Relaxed structures from a DFT study of S on Au's site at the 1/2⟨110⟩ 60° dislocation in Au (Fm-3m)

They can include metastable forms and reference structures, such as a clean host or a free molecule. Learned potentials proposed many of the starting structures, and made any amorphous part.

The defect in the perfect supercell (Au242S), relaxed in PBEsol with the first 39 atoms held:
243
Lattice="22.5026 0 1.4436 12.5015 21.2157 1.4436 0 0 8.6613" pbc="T T T"
Au 7.501 7.072 1.444
Au 9.168 9.429 1.444
Au 8.334 4.715 2.887
Au 10.001 7.072 2.887
Au 6.667 9.429 2.887
Au 11.668 9.429 2.887
Au 26.67 9.429 2.887
Au 18.336 11.787 2.887
Au 23.336 11.787 2.887
Au 20.002 14.144 2.887
Au 21.669 16.501 2.887
Au 7.501 7.072 4.331
Au 9.168 9.429 4.331
Au 20.836 11.787 4.331
Au 22.503 14.144 4.331
Au 8.334 4.715 5.774
Au 10.001 7.072 5.774
Au 6.667 9.429 5.774
Au 11.668 9.429 5.774
Au 26.67 9.429 5.774
Au 18.336 11.787 5.774
Au 23.336 11.787 5.774
Au 20.002 14.144 5.774
Au 21.669 16.501 5.774
Au 7.501 7.072 7.218
Au 9.168 9.429 7.218
Au 20.836 11.787 7.218
Au 22.503 14.144 7.218
Au 8.334 4.715 8.661
Au 10.001 7.072 8.661
Au 6.667 9.429 8.661
Au 11.668 9.429 8.661
Au 26.67 9.429 8.661
Au 18.336 11.787 8.661
Au 23.336 11.787 8.661
Au 20.002 14.144 8.661
Au 21.669 16.501 8.661
Au 20.836 11.787 10.105
Au 22.503 14.144 10.105
Au 2.503 -0.002 1.442
Au 7.498 0.001 1.445
Au 12.505 0 1.445
Au 19.155 2.345 1.438
Au 4.165 2.357 1.443
Au 9.166 2.356 1.443
Au 14.165 2.354 1.444
Au 5.834 4.715 1.444
Au 10.831 4.712 1.444
Au 15.833 4.706 1.44
Au 12.5 7.069 1.443
Au 17.501 7.066 1.441
Au 14.168 9.424 1.445
Au 10.832 11.787 1.445
Au 15.834 11.782 1.443
Au 12.498 14.14 1.445
Au 14.171 16.489 1.448
Au 12.552 21.2 1.497
Au 4.989 0 2.887
Au 10 0 2.886
Au 14.996 -0.001 2.896
Au 19.98 0.005 2.877
Au 16.667 2.348 2.885
Au 1.663 2.357 2.886
Au 6.666 2.356 2.885
Au 11.664 2.355 2.887
Au 21.663 2.366 2.888
Au 3.331 4.714 2.886
Au 13.332 4.71 2.887
Au 18.328 4.716 2.887
Au 23.332 4.717 2.886
Au 5 7.071 2.887
Au 14.999 7.067 2.887
Au 19.998 7.078 2.886
Au 25.002 7.072 2.885
Au 16.669 9.426 2.883
Au 21.669 9.431 2.888
Au 8.333 11.787 2.888
Au 13.333 11.785 2.887
Au 28.337 11.788 2.886
Au 9.996 14.146 2.889
Au 15.004 14.135 2.887
Au 25.002 14.146 2.888
Au 30.002 14.147 2.888
Au 11.662 16.498 2.89
Au 16.673 16.499 2.889
Au 26.671 16.504 2.889
Au 31.664 16.505 2.885
Au 13.343 18.834 2.895
Au 18.34 18.861 2.888
Au 23.338 18.859 2.888
Au 28.344 18.864 2.89
Au 33.325 18.851 2.89
Au 30.019 21.213 2.876
Au 7.502 0.001 4.326
Au 12.491 -0.001 4.333
Au 17.497 0.003 4.335
Au 4.163 2.356 4.329
Au 9.164 2.357 4.33
Au 14.169 2.353 4.331
Au 19.168 2.361 4.327
Au 5.833 4.713 4.329
Au 10.833 4.713 4.33
Au 15.83 4.705 4.33
Au 20.831 4.724 4.329
Au 12.501 7.07 4.33
Au 17.495 7.074 4.33
Au 22.501 7.074 4.33
Au 14.168 9.429 4.331
Au 19.167 9.429 4.33
Au 24.169 9.427 4.33
Au 10.833 11.788 4.331
Au 15.836 11.78 4.331
Au 25.835 11.785 4.33
Au 12.499 14.144 4.331
Au 17.502 14.142 4.33
Au 27.5 14.142 4.331
Au 14.175 16.489 4.333
Au 19.17 16.503 4.331
Au 24.171 16.503 4.331
Au 29.169 16.503 4.333
Au 15.843 18.852 4.333
Au 20.838 18.859 4.332
Au 25.84 18.86 4.332
Au 30.835 18.865 4.329
Au 5.008 0 5.771
Au 10 0 5.775
Au 19.984 0.004 5.775
Au 16.669 2.345 5.776
Au 1.665 2.361 5.774
Au 6.663 2.357 5.772
Au 11.666 2.355 5.774
Au 21.665 2.364 5.77
Au 3.334 4.715 5.772
Au 13.332 4.71 5.774
Au 18.328 4.717 5.768
Au 23.333 4.717 5.772
Au 5.001 7.072 5.774
Au 14.999 7.068 5.774
Au 19.999 7.08 5.774
Au 25.003 7.072 5.774
Au 16.668 9.427 5.776
Au 21.67 9.433 5.774
Au 8.334 11.788 5.774
Au 13.331 11.786 5.777
Au 28.336 11.787 5.775
Au 9.997 14.148 5.775
Au 15.003 14.136 5.775
Au 25.002 14.144 5.774
Au 30.002 14.147 5.776
Au 11.663 16.498 5.777
Au 16.673 16.498 5.777
Au 26.67 16.501 5.775
Au 31.665 16.51 5.777
Au 13.341 18.835 5.772
Au 18.342 18.861 5.776
Au 23.339 18.859 5.776
Au 28.338 18.858 5.778
Au 33.339 18.864 5.775
Au 15 21.21 5.775
Au 34.993 21.213 5.773
Au 2.513 -0.002 7.215
Au 7.505 0 7.217
Au 12.504 -0.002 7.22
Au 19.157 2.344 7.217
Au 4.167 2.358 7.217
Au 9.163 2.356 7.216
Au 14.166 2.353 7.218
Au 5.835 4.715 7.217
Au 10.832 4.712 7.217
Au 15.832 4.706 7.217
Au 20.823 4.725 7.206
Au 12.5 7.069 7.218
Au 17.499 7.067 7.218
Au 22.502 7.075 7.217
Au 14.168 9.426 7.218
Au 19.168 9.431 7.217
Au 24.17 9.429 7.218
Au 10.832 11.788 7.218
Au 15.834 11.783 7.219
Au 25.837 11.787 7.218
Au 12.498 14.142 7.22
Au 17.502 14.142 7.218
Au 27.502 14.145 7.219
Au 14.171 16.489 7.219
Au 19.172 16.503 7.22
Au 24.17 16.503 7.218
Au 29.171 16.505 7.22
Au 15.842 18.853 7.217
Au 20.841 18.86 7.219
Au 25.839 18.86 7.221
Au 30.837 18.867 7.225
Au 12.539 21.197 7.165
Au 27.496 21.212 7.217
Au 5.008 0.003 8.661
Au 10.003 -0.001 8.664
S 20.485 0.045 8.683
Au 16.668 2.342 8.66
Au 1.664 2.363 8.658
Au 6.667 2.359 8.662
Au 11.663 2.355 8.659
Au 21.653 2.4 8.659
Au 3.334 4.715 8.661
Au 13.331 4.71 8.661
Au 18.335 4.706 8.658
Au 23.326 4.713 8.659
Au 5 7.072 8.661
Au 15.002 7.066 8.661
Au 19.999 7.075 8.66
Au 24.998 7.066 8.661
Au 16.67 9.426 8.661
Au 21.669 9.431 8.661
Au 8.334 11.787 8.662
Au 13.332 11.782 8.662
Au 28.337 11.788 8.662
Au 9.999 14.145 8.663
Au 15.001 14.138 8.662
Au 25.003 14.147 8.661
Au 30.004 14.147 8.662
Au 11.67 16.502 8.664
Au 16.67 16.5 8.663
Au 26.671 16.506 8.662
Au 31.665 16.507 8.669
Au 13.352 18.842 8.663
Au 18.34 18.861 8.662
Au 23.339 18.858 8.664
Au 28.344 18.866 8.666
Au 33.323 18.852 8.661
Au 30.024 21.212 8.681
Au 20.823 4.725 10.111
Au 22.5 7.076 10.104
Au 19.168 9.431 10.104
Au 24.171 9.43 10.104
Au 25.836 11.787 10.105
Au 17.502 14.142 10.104
Au 27.501 14.144 10.105
Au 19.172 16.503 10.104
Au 24.17 16.503 10.106
Au 29.164 16.502 10.107
Au 15.843 18.857 10.108
Au 20.838 18.86 10.106
Au 25.841 18.86 10.108
Au 30.844 18.883 10.109
Au 27.509 21.213 10.109
